Computed values

Crystal	Space group	Case	Functional	Remark	Substitution energy E_sub [eV]
UAgCu₄	F4̄3m	Hf replacing U (HfU), substituted fraction x = 1/4	r²SCAN	not the ground state; doubtful: the cells may be in different spin or electronic states, so their differences needn't come from the stated change	-1.60
LaRhPdGa₂	I4̄m2	Zn replacing Ga (ZnGa), substituted fraction x = 1/10	r²SCAN	-	0.61
Hf₃TiBi₂P₂	P3m1	Ge replacing Bi (GeBi) (next to 6 Hf), substituted fraction x = 1/8	r²SCAN	-	-0.24
anti-CdI2-type dititanium oxide	-	W replacing Ti (WTi), substituted fraction x = 1/18	TM	doubtful: it includes the strain energy of another functional's geometry	2.49